| crystal | system | method | remark | Ec (intrinsic, max. path slope, forward) [MV/cm] | intrinsic switching field from the maximum slope of the energy path, backward [MV/cm] |
|---|---|---|---|---|---|
| polar orthorhombic (Pca21) HfO2 | (001) film at -2% biaxial strain, uniform polarization reversal through the tetragonal structure | DFT (r2SCAN) | the same calculation in r2SCAN+rVV10 missed its lab check; real films switch at far lower fields | 20.8 | 20.7 |